1. free-standing (001) slab of tetragonal (P42/nmc) HfO2 with 6 cation layers, 4 adsorbed H2O per face per 25 Å² surface unit cell, indices based on a 3.6 × 3.6 × 5.2 Å unit cell: one-shot HSE06 on r²SCAN+rVV10 orbitals and geometries (remark: not checked against measurements; the film left that phase as it relaxed, and what it became depends on the search; some molecules are loosely bound and turn easily; sensitive to the arrangement of H; the k-mesh can miss a band edge) ionisation energy I measured to the upper of the slab's two vacuum levels 7.78 eV, ionization potential (IP) at the face with the lower vacuum level 6.51 eV, electron affinity referenced to the higher of the slab's two vacuum levels 2.21 eV, lower-vacuum-level-side electron affinity 0.94 eV, calculated band gap E_g (counting any surface states) 5.6 eV
2. vacuum-separated ZrO2 (010) slab containing 6 cation layers and constructed from the monoclinic structure (space group P21/c), clean surface: one-shot HSE06 on r²SCAN+rVV10 orbitals and geometries (remark: this method missed its lab check; the k-mesh can miss a band edge) ionisation energy from the bulk band edge (mean of both faces) 8.81 eV
3. vacuum-separated Hf0.5Zr0.5O2 (111) slab containing 5 cation layers and constructed from the monoclinic structure (space group P21/c), Hf and Zr occupying alternate planes, +1.5% equibiaxial strain, adsorbate-free: r²SCAN+rVV10 (remark: not checked against measurements; the k-mesh can miss a band edge) mean IE of the two faces 7.03 eV, average electron affinity (EA) of the top and bottom surfaces 2.80 eV, calculated band gap E_g (counting any surface states) 4.2 eV
4. freestanding (0001)-oriented α-Al2O3 (corundum structure, R-3c) film 8 cation layers thick, 2 adsorbed H2O per face per 20 Å² surface unit cell, indices based on a 4.8 × 4.8 × 13.0 Å unit cell: r²SCAN+rVV10 (remark: not checked against measurements; some molecules are loosely bound and turn easily; sensitive to the arrangement of H; the k-mesh can miss a band edge) mean IE of the two faces 7.19 eV, average electron affinity (EA) of the top and bottom surfaces 1.25 eV, calculated band gap E_g (counting any surface states) 5.9 eV
5. a free-standing (100) film of 8 cation layers cut from rock salt (Fm-3m) MgO, 2×2 cell, with 2 × (O replaced by NH) on each face per 35 Å² cell: one-shot HSE06 on r²SCAN+rVV10 orbitals and geometries (remark: not checked against measurements; sensitive to the arrangement of H; the k-mesh can miss a band edge) mean IE of the two faces 4.99 eV, average electron affinity (EA) of the top and bottom surfaces 1.00 eV, calculated band gap E_g (counting any surface states) 4.0 eV
6. a free-standing (110) film of 8 cation layers cut from cubic (fluorite, Fm-3m) CeO2, at -2% biaxial strain, bare: HSE06 on r²SCAN+rVV10 geometries (remark: not checked against measurements; the k-mesh can miss a band edge) mean IE of the two faces 5.55 eV, average electron affinity (EA) of the top and bottom surfaces 2.46 eV, calculated band gap E_g (counting any surface states) 3.1 eV
7. unsupported (100) slab of rutile TiO2 (space group P42/mnm) containing 6 cation layers, ε_xx = ε_yy = -2%, clean slab: HSE06 on r²SCAN+rVV10 geometries (remark: this method missed its lab check; the k-mesh can miss a band edge) ionisation energy from the bulk band edge (mean of both faces) 8.66 eV
8. unsupported (110) nanosheet of 12 cation layers taken from cubic rock-salt GaN (Fm-3m), clean surface: r²SCAN+rVV10 (remark: the same calculation in HSE06 missed its lab check; it may have no barrier to the lower form; only metastable; the k-mesh can miss a band edge) ionisation energy from the bulk band edge (mean of both faces) 5.67 eV